Calculated properties

## Ta2Pb (I4/mmm)
r2SCAN results
remark: without LO-TO splitting
highest optical phonon frequency at Γ: 162 cm^-1

## Co3Ge (Pm-3m)
LDA results
DOS near EF (about ±0.2 eV): 1.544 states/eV per atom
⟨vF⟩: 1.774 10⁵ m/s
spin polarization around the Fermi energy: -35.85 %
highest spin magnetic moment among all atomic sites: 0.379 Bohr magnetons